## N2 adsorbed on Si-terminated C49-TiSi2(021) (axes a < c < b)
rev-vdW-DF2 results
shortest bond from adsorbate N to surface Si: 1.89 Å
shortest bond from adsorbate N to surface Ti: 2.11 Å
N-N bond length within the adsorbate: 1.44 Å

## adsorbed SiH2N(CH3)2 on silicon-terminated MoSi2(10-11) (hexagonal polymorph)
rev-vdW-DF2 results
remark: the surface itself rearranges; some starts fell apart, so it may be short-lived
shortest bond from adsorbate N to surface Si: 1.92 Å
shortest bond from adsorbate Si to surface Mo: 2.52 Å
shortest bond from adsorbate Si to surface Si: 2.83 Å
shortest bond from adsorbate H to surface Mo: 1.79 Å
C-N bond length within the adsorbate: 1.49 Å
N-Si bond length within the adsorbate: 1.99 Å

## tBuNH2 adsorbed on bare CoSi2(111), ending in a Si-Co-Si trilayer, coverage 0.91 per nm², intact
rev-vdW-DF2 results
shortest bond from adsorbate N to surface Si: 2.00 Å

## SiClN(C(CH3)(NCH(CH3)2))(CH(CH3)2)* on NiSi2(111) (Si termination)
rev-vdW-DF2 results
shortest bond from adsorbate N to surface Si: 1.94 Å
shortest bond from adsorbate Si to surface Ni: 2.24 Å
shortest bond from adsorbate Si to surface Si: 2.28 Å
longest C-C bond length within the adsorbate: 1.53 Å
longest C-N bond length within the adsorbate: 1.50 Å
N-Si bond length within the adsorbate: 1.82 Å

## SiCl2N(CH3)2 on the Si-terminated IrSi(011) surface (axes b < a < c)
rev-vdW-DF2 results
shortest bond from adsorbate N to surface Si: 1.95 Å
shortest bond from adsorbate Si to surface Ir: 2.29 Å
shortest bond from adsorbate Si to surface Si: 2.75 Å
C-N bond length within the adsorbate: 1.49 Å
N-Si bond length within the adsorbate: 1.91 Å
longest Si-Cl bond length within the adsorbate: 2.11 Å

## SiCl3N(C(CH3)(NCH3))(CH3) adsorbed on Si-terminated MnP-type RhSi(011) (axes b < a < c)
rev-vdW-DF2 results
remark: a lower, chelated state may have been missed
shortest bond from adsorbate N to surface Si: 1.94 Å
longest C-N bond length within the adsorbate: 1.49 Å
C-C bond length within the adsorbate: 1.50 Å
N-Si bond length within the adsorbate: 1.76 Å
longest Si-Cl bond length within the adsorbate: 2.05 Å

## SiMe3(NHSiMe3) adsorbed on dried amorphous SiO2, with strained, exposed Si and 1.4 free OH per nm², coverage 0.69 per nm², intact
r2SCAN+rVV10 results
remark: one small patch, and a learned potential made the glass; the surface is metastable, as it has a lower form
shortest bond from adsorbate N to surface Si: 1.91 Å
largest change in Si-N bond length on adsorption: 0.127 Å
largest change in Si-C bond length on adsorption: -0.019 Å
largest change in N-H bond length on adsorption: 0.016 Å

## NH2 adsorbate on TaSi2(10-12), Si-terminated
rev-vdW-DF2 results
shortest bond from adsorbate N to surface Si: 1.82 Å
shortest bond from adsorbate N to surface Ta: 2.30 Å
N-H bond length within the adsorbate: 1.02 Å

## CH2NCH2 on the Si-terminated PtSi(011) surface (axes b < a < c)
rev-vdW-DF2 results
shortest bond from adsorbate N to surface Si: 1.91 Å
shortest bond from adsorbate C to surface Si: 1.97 Å
longest C-H bond length within the adsorbate: 1.10 Å
longest C-N bond length within the adsorbate: 1.50 Å

## SiI2OCH(CH2N(CH3)2)(CH3) adsorbed on Ni/Si-terminated NiSi(111)
rev-vdW-DF2 results
shortest bond from adsorbate N to surface Si: 2.08 Å
shortest bond from adsorbate Si to surface Ni: 2.21 Å
shortest bond from adsorbate I to surface Si: 2.77 Å
longest C-C bond length within the adsorbate: 1.54 Å
longest C-N bond length within the adsorbate: 1.50 Å
C-O bond length within the adsorbate: 1.44 Å

## NH2 adsorbed on the Si-terminated (112) surface of tetragonal WSi2
rev-vdW-DF2 results
shortest bond from adsorbate N to surface Si: 1.72 Å
N-H bond length within the adsorbate: 1.02 Å

## CH3NH adsorbate on Mo3Si(110), Si-terminated
rev-vdW-DF2 results
shortest bond from adsorbate N to surface Si: 1.83 Å
shortest bond from adsorbate N to surface Mo: 2.31 Å
C-H bond length within the adsorbate: 1.10 Å
C-N bond length within the adsorbate: 1.48 Å
N-H bond length within the adsorbate: 1.03 Å

## N(CH3)2 adsorbed on Si-terminated ZrSi2(021) (axes c < a < b)
rev-vdW-DF2 results
shortest bond from adsorbate N to surface Si: 1.85 Å
shortest bond from adsorbate N to surface Zr: 2.42 Å
longest C-H bond length within the adsorbate: 1.11 Å
C-N bond length within the adsorbate: 1.48 Å

## SiMe3(NMe2) adsorbed on Si(100)-(2×1), with one F on each dimer atom, molecular adsorption, coverage 0.85 nm⁻²
r2SCAN+rVV10 results
shortest bond from adsorbate N to surface Si: 2.00 Å
largest change in Si-N bond length on adsorption: 0.152 Å
largest change in C-N bond length on adsorption: 0.047 Å
largest change in Si-C bond length on adsorption: -0.014 Å

## SiBrN(CH3)2 adsorbed on Si-terminated NbSi2(10-12)
rev-vdW-DF2 results
shortest bond from adsorbate N to surface Si: 1.95 Å
shortest bond from adsorbate Si to surface Si: 2.50 Å
shortest bond from adsorbate Si to surface Nb: 2.62 Å
C-N bond length within the adsorbate: 1.48 Å
N-Si bond length within the adsorbate: 1.93 Å
Si-Br bond length within the adsorbate: 2.31 Å

## N* on clean β-Si3N4(0001), coverage of 0.67 nm⁻²
r2SCAN+rVV10 results
remark: the surface is metastable, as it has a lower form
shortest bond from adsorbate N to surface Si: 1.91 Å
shortest bond from adsorbate N to surface N: 1.27 Å

## SiN adsorbed on Ru/Si-terminated CsCl-type RuSi(110)
rev-vdW-DF2 results
shortest bond from adsorbate N to surface Si: 1.74 Å
shortest bond from adsorbate N to surface Ru: 2.17 Å
shortest bond from adsorbate Si to surface Ru: 2.65 Å
shortest bond from adsorbate Si to surface Si: 2.84 Å
N-Si bond length within the adsorbate: 1.72 Å

## NH3 adsorbed on Si0.5Ge0.5(100)-(2×1), with one Cl on each dimer atom, coverage 0.82 per nm², intact
r2SCAN+rVV10 results
remark: one random arrangement of the alloy
shortest bond from adsorbate N to surface Si: 2.08 Å
shortest hydrogen bond (N-H···Cl, from the adsorbate's H to the acceptor): 2.45 Å
largest change in N-H bond length on adsorption: 0.010 Å